Computed values

Hf5W (Cmmm) / GGA-PBEsol / formation energy from the elements 0.08 eV/atom
strontium iridium gallium germanide SrIr4Ga2Ge4 (I-42m, #121), (001)-oriented surface, 13.4 Å thick layer / LDA (remark: doubtful: it includes the strain energy of another functional's geometry) / surface energy per unit area 2.01 J m⁻²